Computed values

Within rev-vdW-DF2, the reaction MoHCp(CO)3* → MoH(cyclo[CCHCHCHCH])(CO)3* + H* on Mo(110) precovered with 11.4 H per nm² (in-plane cell area 1.75 nm²) (remark: this method missed its lab check on clean surfaces' barriers; the barrier may be far too high, as the path may not begin at the reactant's lowest pose) is found to have a transition-state energy relative to the gas-phase reactant of -2.66 eV. Within optB88-vdW//rev-vdW-DF2, the reaction N2H4* → NH2NH* + H* on Ir(211) precovered with 1.6 hfac per nm² (1.82 nm² cell, hfac: hexafluoroacetylacetonate) (remark: the same calculation in rev-vdW-DF2 missed its lab check on clean surfaces' barriers; any barrier to entering the layer is left out) is found to have a transition-state energy relative to the gas-phase reactant of -1.62 eV.